Calculated properties

Calculations on MoPt2-type WPt2 (under biaxial strain of +3% in the (001) plane) with hybrid DFT (HSE06) yield an electronic density of states near the Fermi level (within about 0.2 eV) of 0.427 states/eV per atom, a ⟨vF⟩ of 6.933 10⁵ m/s, an E_strain of 50.52 meV per atom and a direction-averaged in-plane stress σip (positive for tension) of 17.03 GPa. With LAK, we obtain for Ti2SnN [R-3m, no. 166] (in the unit cell of Ti2GeN) a theoretical band gap of 0.0 eV. With HSE06+D3, we obtain for Si2Te3S [Cm, no. 8] (remark: doubtful: it relaxed to a cell whose proportions differ from the given one's by over 8%) a theoretical band gap of 1.7 eV. With MACE-MPA-0 (machine-learned potential), we obtain for body-centered cubic potassium metal (under biaxial strain of +2% in the (001) plane) an E_strain of 0.650 meV per atom and a direction-averaged in-plane stress σip (positive for tension) of 0.060 GPa. Calculations on CdZn4SeTe4 [R3m, no. 160] with r²SCANh yield a theoretical band gap of 1.4 eV. With DFT (r2SCAN), we obtain for LaAuGa6 [P4/mmm, no. 123] (under biaxial strain of +2% in the (100) plane, other dimensions fixed) a ⟨dNN⟩ of 2.690 angstrom, a smallest first-neighbour distance of gold of 2.657 angstrom and a longest Au–X distance (X = first-shell neighbor) of 2.683 angstrom. Calculations on SnGeTe3 [P-31m, no. 162] with optB86b-vdW yield a volume per atom of 32 A^3/atom. With r²SCAN+D3(BJ)-ATM, we obtain for TiSn [Pnma, no. 62] a volume per atom of 20 A^3/atom. With PET-OMat-S (machine-learned potential), we obtain for Ca2ZrFeO6 [Fm-3m] a volume per atom of 13 A^3/atom. With SevenNet-l3i5 (machine-learned potential), we obtain for Ca4SnAs7 [Cm] a heat of formation of -0.7 eV atom⁻¹. Calculations on InGaS3 [Cmc21, no. 36] with rVV10 yield a heat of formation of -0.7 eV atom⁻¹. With DFT (PBEsol), we obtain for SnSi3 [Pmn21, no. 31] a largest normal-mode wavenumber at the simulation cell's Brillouin-zone center of 480.4 cm⁻¹. With WC, we obtain for Sr2IrGe [Amm2, no. 38] a theoretical band gap of 0.0 eV. Calculations on TaVSe5 [P-1, no. 2] with PBEsol+DMFT yield a maximum dynamically screened moment of a d shell in the paramagnetic state of 0.879 Bohr magnetons, an instantaneous d-shell moment (maximum over sites) of 2.037 Bohr magnetons and a QP mass enhancement of 1.644. Calculations on Ga3AlP2Sb2 [P3m1] (+2% uniaxial strain along [11-20], other dimensions held) with DFT (r2SCAN) yield a minimum optical phonon frequency ω_min at the Γ point (imaginary modes negative) of 43.39 cm⁻¹. Calculations on BaSrPd2Si2Ge4 [Amm2] with SevenNet-0 (machine-learned potential) yield a volume per atom of 21 A^3/atom. With DFT (r2SCAN), we obtain for SrScZn4 [Pmmm, no. 47] a volume per atom of 20 A^3/atom. With HSE06+D3, we obtain for Ca2Al2S2Se3 [P-3m1] a minimum optical phonon frequency ω_min at the Γ point (imaginary modes negative) of 37.26 cm⁻¹. Calculations on Ti3HfCN3 [I4mm, no. 107] with hybrid DFT (HSE06) yield a heat of formation of -1.6 eV atom⁻¹. Calculations on Sr2Ca4TeSeS4 [C2, no. 5] with rev-vdW-DF2 (remark: doubtful) yield an effective mass of electrons of 0.41 m₀. Calculations on YGa4N5 [I4/m, no. 87] with DFT (PBEsol) yield a minimum optical phonon frequency ω_min at the Γ point (imaginary modes negative) of -248.7 cm⁻¹, an orientationally averaged electronic relative permittivity εr,∞ of 9.208, a long-wavelength index of refraction (isotropic average) of 3.034 and an extraordinary minus ordinary refractive index of -0.038. Calculations on Co2Sn3Pb [Fmm2, no. 42] with DFT-LDA yield an electronic density of states near the Fermi level (within about 0.4 eV) of 0.611 states/eV per atom. With HISS, we obtain for CsKPdH2 [I4mm] a theoretical band gap of 2.0 eV. With GW (G₀W₀@r²SCAN), we obtain for potassium yttrium tetrafluoride (KYF4) [P4/mmm, no. 123] a theoretical band gap of 10.2 eV.